{"compound": "kagome LuMn₆Sn₆", "space_group": "P6/mmm", "system": "+2% biaxial strain in the (0001) plane, other dimensions held", "method": "GGA-PBE", "average nearest-neighbor distance [angstrom]": 2.779, "smallest first-neighbour distance of lutetium [angstrom]": 2.976, "longest Lu bond length in the first coordination shell [angstrom]": 3.550}
{"compound": "Ga₃P₂As", "space_group": "P3m1", "system": "+1.8% shear strain between [1-100] and [0001]", "method": "GGA-PBEsol", "average nearest-neighbor distance [angstrom]": 2.365, "smallest first-neighbour distance of gallium [angstrom]": 2.351, "longest Ga bond length in the first coordination shell [angstrom]": 2.446}
{"compound": "CdSeMoO₆", "system": "2D sheet, +1.5% biaxial strain in its plane", "method": "r²SCAN", "average nearest-neighbor distance [angstrom]": 1.807, "distance between the outermost atomic planes [angstrom]": 7.744, "smallest first-neighbour distance of molybdenum [angstrom]": 1.700, "longest Mo bond length in the first coordination shell [angstrom]": 1.902}
{"compound": "ThMn12-type Be₁₂Ti", "system": "+2.25% biaxial strain in the (100) plane, other dimensions held", "method": "GGA-PBE", "average nearest-neighbor distance [angstrom]": 2.195, "smallest first-neighbour distance of titanium [angstrom]": 2.559, "longest Ti bond length in the first coordination shell [angstrom]": 2.825}
{"compound": "YGa₂AlN₄", "space_group": "Pm", "system": "+1.6% uniaxial strain along [100], other dimensions held", "method": "GGA-PBEsol", "average nearest-neighbor distance [angstrom]": 1.952, "smallest first-neighbour distance of nitrogen [angstrom]": 1.847, "longest N bond length in the first coordination shell [angstrom]": 2.290}
{"compound": "CsSnBr3", "space_group": "Pm-3m", "system": "on the lattice of CsSnI3", "method": "GGA-PBEsol", "average nearest-neighbor distance [angstrom]": 3.334, "mean distance between the bromine site and the 2 closest atoms [angstrom]": 3.079}
{"compound": "K6ZnS4", "space_group": "P63mc", "system": "+1.5% uniaxial strain along [11-20], other dimensions held", "method": "GGA-PBEsol", "average nearest-neighbor distance [angstrom]": 2.799, "smallest first-neighbour distance of zinc [angstrom]": 2.402, "longest Zn bond length in the first coordination shell [angstrom]": 2.410}
{"compound": "VReS3Te", "space_group": "P3m1", "system": "on the lattice of MoReS3Te", "method": "PBE+D3(BJ)", "average nearest-neighbor distance [angstrom]": 2.420, "mean distance between the vanadium site and the 6 closest atoms [angstrom]": 2.506}
{"compound": "ScZnInO₄", "space_group": "R3m", "system": "+2.25% biaxial strain in the (11-20) plane, other dimensions held", "method": "r²SCAN", "average nearest-neighbor distance [angstrom]": 2.064, "smallest first-neighbour distance of scandium [angstrom]": 1.990, "longest Sc bond length in the first coordination shell [angstrom]": 2.171}
{"compound": "Ge₅C₃", "space_group": "P-43m", "system": "on the lattice of Si5C3", "method": "GGA-PBEsol", "average nearest-neighbor distance [angstrom]": 1.986, "mean distance between the germanium site and the 4 closest atoms [angstrom]": 2.047}
{"compound": "Pb₂SnCd₂Se₅", "space_group": "R3m", "system": "on the lattice of Pb2SnCd2S5", "method": "GGA-PBEsol", "average nearest-neighbor distance [angstrom]": 2.794, "mean distance between the selenium site and the 6 closest atoms [angstrom]": 2.834}
{"compound": "TiSTe", "system": "sheet, +3% biaxial strain in its plane", "method": "GGA-PBEsol", "average nearest-neighbor distance [angstrom]": 2.528, "distance between the outermost atomic planes [angstrom]": 3.015, "smallest first-neighbour distance of tellurium [angstrom]": 2.798, "longest Te bond length in the first coordination shell [angstrom]": 2.798}